Calculated properties

gaseous CClI3⁻, doublet, anion of: chlorotriiodomethane by ωB97X-D3(BJ) → zero-point vibrational energy 0.152 eV, lowest vibrational frequency in the harmonic approximation 45 cm-1, highest harmonic frequency ω_max 739 cm-1